Calculated properties

RPBE predicts that AsGaIn≡As• near Al2O3 on As-terminated In0.5Ga0.5As(001) (1.4 Å into the In0.5Ga0.5As from interface 2, the lower As-terminated (001) face of In0.5Ga0.5As against Al2O3, total charge 0, reaction: As• + HCl → As-Cl + H) (remark: one path at one site in one model; not checked against measurements) has a reaction energy for infinitely separated reactants and products of 2.49 eV.
HSE06 gives a Ge dangling bond backed by two Si and one Ge near the interface of SiO2 on relaxed Si0.5Ge0.5(001) (0.5 Å into the Si0.5Ge0.5 from interface 2, total charge 0, reaction: Ge• + HF → Ge-F + H) (remark: one path at one site in one model; not checked against measurements) a reaction energy for infinitely separated reactants and products of 1.15 eV.
r2SCAN+rVV10 gives the •C≡Si3 defect near the Al2O3/4H-SiC(0001) interface (1.0 Å into the 4H-SiC from interface 2, the C face, (000-1), of 4H-SiC against Al2O3, total charge 0, reaction: C• + H2 → C-H + H) (remark: one path at one site in one model; an end point may not be fully relaxed; the same calculation in HSE06 missed its lab check) a reaction energy for infinitely separated reactants and products of 0.47 eV.
HSE06 gives an Al dangling bond bonded to three N, close to the interface of Si3N4 on polar Al0.25Ga0.75N faces (0.7 Å into the Al0.25Ga0.75N from interface 1, the metal face, (0001), of Al0.25Ga0.75N against Si3N4, total charge 0, reaction: Al• + H2 → Al-H + H) (remark: one path at one site in one model; not checked against measurements) a reaction energy for infinitely separated reactants and products of 0.93 eV.
RPBE gives a Ge dangling bond backed by two Si and one Ge near the interface of SiO2 on relaxed Si0.25Ge0.75(001) (0.9 Å into the Si0.25Ge0.75 from interface 1, total charge 0, reaction: Ge• + HCl → Ge-Cl + H) (remark: one path at one site in one model; not checked against measurements) a reaction energy for infinitely separated reactants and products of 1.63 eV.
r2SCAN+rVV10 gives a Si dangling bond (backed by three Si, a centre of the Pb family) near the interface of Si(110) surface covered with SiO2 (0.9 Å into the Si from interface 1, total charge 0, reaction: Si• + HF → Si-F + H) (remark: one path at one site in one model; not checked against measurements) a reaction energy for infinitely separated reactants and products of 0.18 eV.
r2SCAN+rVV10 predicts that a trivalent silicon defect (neighbors: 2 Ge + 1 O) near the interface of Si-lattice-matched strained Si0.75Ge0.25(001) with a HfO2-on-SiO2 dielectric (0.4 Å into the Si0.75Ge0.25 from interface 4, the lower (001) face of Si0.75Ge0.25 against SiO2, total charge 0, reaction: Si• + H2 → Si-H + H) (remark: one path at one site in one model; the same calculation in HSE06 missed its lab check) has a reaction energy for infinitely separated reactants and products of 0.99 eV.
r2SCAN+rVV10 predicts that Si dangling-bond defect of the Si_2O≡Si type near the interface of HfO2 on Si(001) (0.6 Å into the Si from interface 2, the lower (001) face of Si against HfO2, total charge 0, reaction: Si• + HF → Si-F + H) (remark: one path at one site in one model; not checked against measurements) has a reaction energy for infinitely separated reactants and products of -0.40 eV.
HISS predicts that an unsaturated bond on a Ga atom bonded to three N atoms, close to the interface of SiO2 on the polar faces of Al0.25Ga0.75N (0.6 Å into the Al0.25Ga0.75N from interface 1, the metal face, (0001), of Al0.25Ga0.75N against SiO2, total charge 0, reaction: Ga• + H2 → Ga-H + H) (remark: one path at one site in one model; not checked against measurements) has a reaction energy for infinitely separated reactants and products of 1.07 eV.
r2SCAN+rVV10 gives Si dangling-bond defect of the Si_2O≡Si type near the interface of HfSiO4 on Si(001) (0.7 Å into the Si from interface 1, the upper (001) face of Si against HfSiO4, total charge 0, reaction: Si• + HF → Si-F + H) (remark: one path at one site in one model; not checked against measurements) a reaction energy for infinitely separated reactants and products of -0.24 eV.